First-principles data

Q: What does rev-vdW-DF2 give for atomic S on the Al-terminated RuAl(100) surface (1.4 S atoms/nm², most stable site)?
A: The z(S) − z(top atoms of clean surface) is 1.44 Å, the distance from the sulfur atom to its nearest aluminum neighbor is 2.53 Å, the distance from the sulfur atom to its nearest ruthenium neighbor is 2.76 Å and the Bader charge on S is -1.41 e.

Task: estimate the rev-vdW-DF2 result for S_Ru in RuSi(110) (CsCl type, Ru/Si termination, depth 0.2 Å) (S relaxes off the site).
Answer: z(S) − z(top atoms of clean surface) 1.43 Å, S off-centering distance 2.23 Å, distance from the sulfur atom to its nearest silicon neighbor 2.10 Å, distance from the sulfur atom to its nearest ruthenium neighbor 2.38 Å, Bader charge on S -0.90 e and maximum host-atom displacement 0.22 Å

Q: What does rev-vdW-DF2 give for S_Ru in Ru(10-10) (site depth 4.6 Å)?
A: The z(S) − z(top atoms of clean surface) is -4.59 Å, the S off-centering distance is 0.45 Å, the distance from the sulfur atom to its nearest ruthenium neighbor is 2.33 Å, the Bader charge on S is -0.43 e and the maximum host-atom displacement is 0.06 Å.

Task: estimate the rev-vdW-DF2 result for S in place of one Si atom 1.9 Å below the Si-terminated NbSi2(10-12) surface.
Answer: z(S) − z(top atoms of clean surface) -1.71 Å, S off-centering distance 0.21 Å, distance from the sulfur atom to its nearest niobium neighbor 2.48 Å, distance from the sulfur atom to its nearest silicon neighbor 2.51 Å, Bader charge on S -1.04 e and maximum host-atom displacement 0.37 Å